Simulation summary

At the r2SCAN+U shifted to the HSE06 gap level, Ba$_2$TmMoO$_6$ (space group I4/mmm, tetragonal) (remark: 4f levels left out) shows a calculated onset above band gap of 1.90 eV, an onset of direct absorption at 10 per μm of 3.15 eV, a direct absorption at 589 nm of 0.098 per μm and an efficiency of an ideal solar cell 0.5 μm thick by direct absorption of 3.4 %.
According to r2SCAN+U, CsPuBr6 (space group R-3m) has a magnetic moment of 0.0 μB/atom.
At the r2SCAN level, Pd$_7$Bi$_2$SbAs$_2$ (space group I4/mmm, tetragonal) shows a colour CIELAB (L*) of 85, a colour CIELAB (a*) of -1, a colour CIELAB (b*) of 3 and a colour CIELAB (C*) of 3.
According to r2SCAN+SOC, CaSO$_4$·2H$_2$O gypsum has a r2SCAN gap with the coupling of 6.66 eV.
At the r2SCAN level, Sc2InP (space group R-3m) shows a permittivity at 633 nm (ε1) of 6.4 and a permittivity at 633 nm (ε2) of 16.
At the r2SCAN level, Y$_4$Mg$_3$Pd (space group P4/mmm, tetragonal) shows a mean Bader basin volume (Y) of 21.6 Å³, a mean Bader basin volume (Mg) of 29.0 Å³ and a mean Bader basin volume (Pd) of 33.6 Å³.
According to r2SCAN, Ni$_2$AuAl (space group P4/mmm, tetragonal) has an interband ε2 (3 eV) of 11 and an interband ε2 (5 eV) of 6.4.
According to r2SCAN, Mg$_2$Ir$_5$AlP$_2$ (space group P4/mbm, tetragonal) has an electrons per atom (filled shells, Ir 5d) of 8.1, a band centre from the Fermi level (filled shells, Ir 5d) of -3.44 eV, an electrons per atom (filled shells, Al 3p) of 2.4, a band centre from the Fermi level (filled shells, Al 3p) of -4.20 eV, an electrons per atom (filled shells, P 3p) of 3.5 and a band centre from the Fermi level (filled shells, P 3p) of -6.80 eV.